Relaxed structures from a DFT study of the reaction O-H* + InMe3 → O-InMe2* + CH4 (first ligand exchange) on α-quartz SiO2(10-10) with 7.6 vicinal silanols per nm²

They can include metastable forms and reference structures, such as a clean host or a free molecule. Learned potentials proposed many of the starting structures, and made any amorphous part.

A slab (C2H25InO70Si30), relaxed in r2SCAN+rVV10 with the first 50 atoms held:
128
Lattice="11.1211 0 0 0.9374 11.7659 0 0 0 25" pbc="T T F"
O 2.27 1.44 6
O 9.13 3.794 6
O 4.869 6.147 6
O 11.729 8.5 6
O 7.468 10.853 6
H 1.326 1.627 6.058
H 8.186 3.98 6.058
H 3.925 6.333 6.058
H 10.785 8.686 6.058
H 6.524 11.04 6.058
H 9.506 0.821 6.15
H 5.246 3.174 6.15
H 0.985 5.527 6.15
H 7.845 7.88 6.15
H 3.584 10.234 6.15
O 10.154 1.363 6.607
O 5.894 3.716 6.607
O 1.632 6.069 6.607
O 8.493 8.422 6.607
O 4.232 10.776 6.607
Si 2.844 0.477 7.166
Si 9.704 2.83 7.166
Si 5.443 5.183 7.166
Si 1.182 7.536 7.166
Si 8.042 9.89 7.166
O 4.239 1.069 7.729
O 11.099 3.422 7.729
O 6.838 5.776 7.729
O 2.577 8.129 7.729
O 9.437 10.482 7.729
O 1.736 0.404 8.334
O 8.596 2.757 8.334
O 4.335 5.11 8.334
O 11.196 7.464 8.334
O 6.935 9.817 8.334
O 6.589 1.14 8.897
O 2.328 3.493 8.897
O 9.188 5.846 8.897
O 4.928 8.199 8.897
O 11.788 10.552 8.897
Si 5.005 1.33 9.123
Si 0.744 3.684 9.123
Si 7.604 6.037 9.123
Si 3.343 8.39 9.123
Si 10.203 10.743 9.123
Si 8.002 1.723 9.425
Si 3.741 4.076 9.425
Si 10.601 6.429 9.425
Si 6.34 8.782 9.425
Si 2.079 11.135 9.425
O 9.005 0.482 9.65
O 4.742 2.835 9.653
O 0.485 5.189 9.651
O 7.343 7.543 9.651
O 3.083 9.895 9.652
O 4.457 0.286 10.226
O 11.288 2.629 10.198
O 7.053 4.992 10.225
O 2.786 7.34 10.212
O 9.642 9.698 10.223
O 0.945 0.155 10.815
O 7.795 2.509 10.817
O 3.545 4.862 10.819
O 10.413 7.218 10.814
O 6.149 9.572 10.818
Si 0.559 1.617 11.386
Si 7.474 3.981 11.412
Si 3.209 6.335 11.396
Si 10.048 8.676 11.403
Si 5.798 11.035 11.409
O 4.539 6.918 12.12
O 1.853 2.213 12.151
O 8.777 4.551 12.166
O 11.355 9.265 12.159
O 7.105 11.61 12.18
O 10.397 1.462 12.346
O 6.191 3.85 12.398
O 1.961 6.228 12.407
O 8.787 8.515 12.396
O 4.525 10.899 12.392
O 4.22 2.289 13.33
O 11.132 4.681 13.35
O 6.857 7.006 13.434
O 2.586 9.369 13.401
Si 2.637 2.559 13.512
Si 5.273 7.266 13.514
Si 0.998 9.619 13.534
O 9.439 11.747 13.471
Si 6.911 0.201 13.569
Si 5.665 2.954 13.627
Si 9.528 4.847 13.584
Si 9.976 0.637 13.676
Si 1.453 5.332 13.66
Si 8.334 7.645 13.69
Si 4.043 10.031 13.673
O 6.682 1.754 13.947
O 2.496 4.117 13.89
O 9.342 6.422 13.946
O 5.071 8.81 13.913
O 11.936 11.175 13.904
O 2.099 1.614 14.732
O 8.991 3.885 14.735
O 4.67 6.296 14.697
O 11.568 8.668 14.745
O 7.292 11.005 14.767
H 9.749 2.494 14.903
H 5.255 4.774 14.918
H 3.729 6.377 14.935
H 2.806 0.047 15.005
O 10.186 1.591 14.958
H 1.154 1.662 14.966
O 5.678 3.876 14.985
O 1.6 6.221 15.006
H 1.157 7.095 15.015
O 8.491 8.58 15.003
H 10.627 8.715 14.982
H 8.039 9.448 15.008
O 4.184 10.937 15.004
H 6.352 11.045 15.005
In 7.603 3.954 16.365
H 6.702 6.517 16.386
H 8.216 1.326 16.559
H 8.413 6.502 16.831
H 6.509 1.57 16.986
C 7.458 5.999 16.975
C 7.521 1.954 17.114
H 7.178 6.058 18.026
H 7.781 1.921 18.171

A slab (C2H25InO70Si30), relaxed in r2SCAN+rVV10 with the first 50 atoms held:
128
Lattice="11.1211 0 0 0.9374 11.7659 0 0 0 25" pbc="T T F"
O 2.27 1.44 6
O 9.13 3.794 6
O 4.869 6.147 6
O 11.729 8.5 6
O 7.468 10.853 6
H 9.507 0.821 6.15
H 1.326 1.627 6.058
H 5.245 3.174 6.15
H 8.186 3.98 6.058
H 0.985 5.527 6.15
H 3.925 6.333 6.058
H 7.845 7.88 6.15
H 10.785 8.686 6.058
H 3.584 10.234 6.15
H 6.524 11.04 6.058
O 10.154 1.363 6.607
O 5.893 3.716 6.607
O 1.633 6.069 6.607
O 8.493 8.422 6.607
O 4.232 10.776 6.607
Si 2.844 0.477 7.166
Si 9.704 2.83 7.166
Si 5.443 5.183 7.166
Si 1.182 7.536 7.166
Si 8.042 9.889 7.166
O 4.239 1.069 7.729
O 11.099 3.422 7.729
O 6.838 5.776 7.729
O 2.577 8.129 7.729
O 9.437 10.482 7.729
O 1.736 0.404 8.335
O 8.596 2.757 8.335
O 4.335 5.111 8.335
O 11.195 7.464 8.335
O 6.935 9.817 8.335
O 6.589 1.14 8.897
O 2.328 3.493 8.897
O 9.188 5.846 8.897
O 4.928 8.199 8.897
O 11.788 10.553 8.897
Si 5.005 1.33 9.123
Si 0.744 3.684 9.123
Si 7.604 6.037 9.123
Si 3.343 8.39 9.123
Si 10.203 10.743 9.123
Si 8.002 1.723 9.425
Si 3.741 4.076 9.425
Si 10.601 6.429 9.425
Si 6.34 8.782 9.425
Si 2.079 11.135 9.425
O 9.005 0.482 9.652
O 4.744 2.835 9.651
O 0.481 5.188 9.653
O 7.345 7.542 9.651
O 3.082 9.896 9.65
O 4.443 0.285 10.221
O 11.315 2.639 10.225
O 7.028 4.982 10.198
O 2.793 7.345 10.225
O 9.646 9.694 10.212
O 0.95 0.159 10.819
O 7.806 2.508 10.816
O 3.534 4.862 10.818
O 10.405 7.215 10.819
O 6.153 9.571 10.814
Si 0.598 1.623 11.408
Si 7.421 3.971 11.386
Si 3.214 6.334 11.412
Si 10.069 8.688 11.396
Si 5.788 11.03 11.402
O 8.716 4.568 12.149
O 11.4 9.271 12.12
O 1.904 2.199 12.178
O 4.518 6.903 12.166
O 7.095 11.62 12.157
O 6.138 3.817 12.347
O 10.446 1.487 12.391
O 1.932 6.204 12.4
O 8.822 8.581 12.407
O 4.527 10.869 12.395
O 11.082 4.643 13.331
O 6.872 7.032 13.35
O 2.597 9.361 13.435
O 9.446 11.722 13.401
Si 6.92 0.208 13.533
O 4.241 2.331 13.462
Si 9.499 4.914 13.512
Si 1.012 9.619 13.514
Si 2.651 2.554 13.566
Si 1.406 5.307 13.629
Si 5.268 7.199 13.584
Si 9.965 0.619 13.672
Si 5.714 2.99 13.675
Si 8.313 7.685 13.66
Si 4.075 9.998 13.689
O 6.737 1.763 13.904
O 2.424 4.106 13.948
O 9.357 6.471 13.89
O 5.082 8.774 13.944
O 11.93 11.164 13.912
O 8.96 3.968 14.731
O 4.729 6.238 14.736
O 11.532 8.651 14.699
O 7.304 11.022 14.743
O 2.097 1.591 14.765
H 5.478 4.848 14.901
H 0.996 7.126 14.92
H 10.592 8.731 14.936
H 2.846 0.035 15.008
O 10.107 1.525 15.003
H 1.157 1.63 15.003
H 9.667 2.401 15.005
O 5.914 3.943 14.958
H 8.016 4.018 14.966
O 1.419 6.229 14.987
O 8.456 8.575 15.006
H 8.014 9.449 15.014
O 4.236 10.933 15.001
H 6.363 11.071 14.979
In 3.344 6.315 16.369
H 2.423 8.872 16.414
H 4.011 3.705 16.633
H 4.15 8.866 16.797
H 2.272 3.91 16.934
C 3.203 8.36 16.977
C 3.262 4.319 17.13
H 2.962 8.42 18.037
H 3.442 4.304 18.205
